Computed values

crystal  space group  functional  remark  formation energy per atom [eV per atom]
TiPS  Immm  MS0  -  -1.12
intermetallic MnRhPtAl  F4̄3m  PET-OMat-S (machine-learned potential)  -  -0.72
strontium hafnium sulfide (Sr₂HfS₄)  I4/mmm  optPBE-vdW  -  -2.03
InAlBP3  P3m1  RPA@r2SCAN  -  -0.20
MgY2O4  Cmce  PBEsol  -  -3.25
intermetallic Cu₃Ni  Pmm2  RPA@r2SCAN  -  0.02
lead zinc sulfide (Pb₄ZnS₅)  R3̄m  PET-MAD-S 1.6 (machine-learned potential)  -  -0.66
PbCdSe2  P4/nmm  PET-MAD-S 1.6 (machine-learned potential)  -  -0.65
copper cadmium gallium sulfide (CuCdGaS₃)  Cm  LDA  doubtful: it includes the strain energy of another functional's geometry  -0.65
barium iridium rhodium phosphide (BaIrRhP₂)  I4̄m2  LDA  -  -0.99
intermetallic La₂IrRh  Fm3̄m  rMS-RPBEl  -  -0.54
α-VIr  -  optB86b-vdW  doubtful: it includes the strain energy of another functional's geometry  -0.54
intermetallic Ti₄PtPd  P4/mmm  mBEEF  -  -0.66
copper gallium aluminum telluride (CuGa₄AlTe₈)  P4̄2m  HSE06  -  -0.44
La₂Ga₂TeSe₃  Pm  PBEsol  -  -1.34
Sr2WCO6  P-1  r2SCAN  -  -1.81